{"formula": "La-Mg-Ag compound La8Mg2Ag", "sg": "No. 12", "xc": "DFT (r2SCAN)", "ε1 at 633 nm": -14, "imaginary part of the dielectric constant at a wavelength of 633 nm": 22}
{"formula": "Zn-Ga-Sn compound ZnGa3Sn", "sg": "No. 11", "xc": "DFT (r2SCAN)", "ε1 at 633 nm": -36, "imaginary part of the dielectric constant at a wavelength of 633 nm": 31}
{"formula": "Hf-Zr-Ga compound Hf2ZrGa4", "sg": "No. 139", "xc": "DFT (r2SCAN)", "ε1 at 633 nm": 8.4, "imaginary part of the dielectric constant at a wavelength of 633 nm": 21}
{"formula": "Sc-Ru-In compound Sc5RuIn2", "sg": "No. 55", "xc": "DFT (r2SCAN)", "ε1 at 633 nm": -0.60, "imaginary part of the dielectric constant at a wavelength of 633 nm": 16}
{"formula": "Sc-Ni-Pt-Sn compound ScNiPtSn", "sg": "No. 216", "xc": "DFT (r2SCAN)", "ε1 at 633 nm": -0.91, "imaginary part of the dielectric constant at a wavelength of 633 nm": 16}
{"formula": "Zn-Al compound Zn5Al4", "sg": "No. 139", "xc": "DFT (r2SCAN)", "ε1 at 633 nm": -18, "imaginary part of the dielectric constant at a wavelength of 633 nm": 23}
{"formula": "V3C (vanadium carbide)", "sg": "No. 63", "xc": "DFT (r2SCAN)", "ε1 at 633 nm": 5.9, "imaginary part of the dielectric constant at a wavelength of 633 nm": 27}
{"formula": "MgNi2As2", "sg": "C2/m", "xc": "DFT (r2SCAN)", "ε1 at 633 nm": 1.7, "imaginary part of the dielectric constant at a wavelength of 633 nm": 17}
{"formula": "Hf3Rh4Si4 (hafnium rhodium silicide)", "sg": "No. 71", "xc": "DFT (r2SCAN)", "ε1 at 633 nm": 6.0, "imaginary part of the dielectric constant at a wavelength of 633 nm": 22}
{"formula": "RhIrPdPt", "sg": "R3m", "xc": "DFT (r2SCAN)", "ε1 at 633 nm": -22, "imaginary part of the dielectric constant at a wavelength of 633 nm": 28}
{"formula": "Ti-W compound Ti5W", "sg": "No. 189", "xc": "DFT (r2SCAN)", "ε1 at 633 nm": -5.4, "imaginary part of the dielectric constant at a wavelength of 633 nm": 28}
{"formula": "LaPd4Zn2Al", "sg": "R-3m", "xc": "DFT (r2SCAN)", "ε1 at 633 nm": -11, "imaginary part of the dielectric constant at a wavelength of 633 nm": 9.9}
{"formula": "V-Cr compound VCr2", "sg": "No. 139", "xc": "DFT (r2SCAN)", "ε1 at 633 nm": 23, "imaginary part of the dielectric constant at a wavelength of 633 nm": 26}
{"formula": "Ba2AlGe (barium aluminum germanide)", "sg": "No. 38", "xc": "DFT (r2SCAN)", "ε1 at 633 nm": 6.6, "imaginary part of the dielectric constant at a wavelength of 633 nm": 13}
{"formula": "Mn6Ga2CN", "sg": "No. 225", "xc": "DFT (r2SCAN)", "ε1 at 633 nm": 8.3, "imaginary part of the dielectric constant at a wavelength of 633 nm": 22}
{"formula": "Y2Pd3Ge4 (yttrium palladium germanide)", "sg": "No. 64", "xc": "DFT (r2SCAN)", "ε1 at 633 nm": -5.3, "imaginary part of the dielectric constant at a wavelength of 633 nm": 20}
{"formula": "YMg2Ag2Sn2", "sg": "R-3m", "xc": "DFT (r2SCAN)", "ε1 at 633 nm": 8.7, "imaginary part of the dielectric constant at a wavelength of 633 nm": 23}
{"formula": "Y2Ni5B4 (yttrium nickel boride)", "sg": "No. 12", "xc": "DFT (r2SCAN)", "ε1 at 633 nm": -3.1, "imaginary part of the dielectric constant at a wavelength of 633 nm": 15}
{"formula": "Ru2GaAs (ruthenium gallium arsenide)", "sg": "No. 123", "xc": "DFT (r2SCAN)", "ε1 at 633 nm": 12, "imaginary part of the dielectric constant at a wavelength of 633 nm": 16}
{"formula": "Cu-Au-Al compound CuAu3Al2", "sg": "No. 74", "xc": "DFT (r2SCAN)", "ε1 at 633 nm": -14, "imaginary part of the dielectric constant at a wavelength of 633 nm": 21}
{"formula": "Y3Co2Pt", "sg": "P4/mmm", "xc": "DFT (r2SCAN)", "ε1 at 633 nm": 1.8, "imaginary part of the dielectric constant at a wavelength of 633 nm": 19}
{"formula": "ScMg2Rh", "sg": "I4/mmm", "xc": "DFT (r2SCAN)", "ε1 at 633 nm": -7.7, "imaginary part of the dielectric constant at a wavelength of 633 nm": 13}
{"formula": "W-Ni-Ru compound WNi4Ru", "sg": "No. 216", "xc": "DFT (r2SCAN)", "ε1 at 633 nm": -7.8, "imaginary part of the dielectric constant at a wavelength of 633 nm": 37}
{"formula": "Ba2Pd6PtSi (barium palladium platinum silicide)", "sg": "No. 12", "xc": "DFT (r2SCAN)", "ε1 at 633 nm": 2.3, "imaginary part of the dielectric constant at a wavelength of 633 nm": 21}